Calculated properties

Task: estimate the r2SCAN+rVV10 result for Ca2TeSe [R-3m] (temperature: 600 K).
Answer: cubic forces at classical thermal displacements percent of harmonic 26, four phonon percent of heat carrying phonons scattering 16 and tunnelling percent of conductivity 4

Q: What does r²SCAN give for ThTi2O6 [C2/c] (temperature: 300 K)?
A: The cubic forces at classical thermal displacements percent of harmonic is 14, the four phonon percent of heat carrying phonons scattering is 6 and the tunnelling percent of conductivity is 14.

Q: What does r²SCAN give for Al [Fm-3m] (temperature: 300 K)?
A: The cubic forces at classical thermal displacements percent of harmonic is 19, the four phonon percent of heat carrying phonons scattering is 20 and the tunnelling percent of conductivity is 0.00.

Task: estimate the r2SCAN+U result for Ba4Mn3ScO12 [R-3m] (at 300 K).
Answer: cubic forces at classical thermal displacements percent of harmonic 17, four phonon percent of heat carrying phonons scattering 5 and tunnelling percent of conductivity 7

Q: What does r²SCAN give for AgAl5S8 [F-43m] (temperature: 300 K)?
A: The cubic forces at classical thermal displacements percent of harmonic is 16, the four phonon percent of heat carrying phonons scattering is 8 and the tunnelling percent of conductivity is 13.

Q: What does r²SCAN give for Nd4O4Se3 [Amm2] (temperature: 300 K)?
A: The cubic forces at classical thermal displacements percent of harmonic is 17, the four phonon percent of heat carrying phonons scattering is 6 and the tunnelling percent of conductivity is 4.

Q: What does r²SCAN give for μ-Nb6Co7 [R-3m] (at 600 K)?
A: The cubic forces at classical thermal displacements percent of harmonic is 17, the four phonon percent of heat carrying phonons scattering is 10 and the tunnelling percent of conductivity is 6.

Q: What does r²SCAN give for BaGeB2S6 [P1] (at 600 K)?
A: The cubic forces at classical thermal displacements percent of harmonic is 20, the four phonon percent of heat carrying phonons scattering is 11 and the tunnelling percent of conductivity is 10.

Q: What does r²SCAN give for epsilon-Co [P4132] (temperature: 300 K)?
A: The cubic forces at classical thermal displacements percent of harmonic is 16, the four phonon percent of heat carrying phonons scattering is 26 and the tunnelling percent of conductivity is 51.

Task: estimate the r²SCAN result for BaHg2O2Cl2 [P4/mbm] (temperature: 300 K).
Answer: cubic forces at classical thermal displacements percent of harmonic 19, four phonon percent of heat carrying phonons scattering 14 and tunnelling percent of conductivity 17

Task: estimate the r2SCAN+rVV10 result for alpha-BeI2 (temperature: 600 K).
Answer: cubic forces at classical thermal displacements percent of harmonic 30, four phonon percent of heat carrying phonons scattering 32 and tunnelling percent of conductivity 16

Task: estimate the r²SCAN result for Ba3Sc2H2O5 [I4/mmm] (temperature: 300 K).
Answer: cubic forces at classical thermal displacements percent of harmonic 14, four phonon percent of heat carrying phonons scattering 10 and tunnelling percent of conductivity 5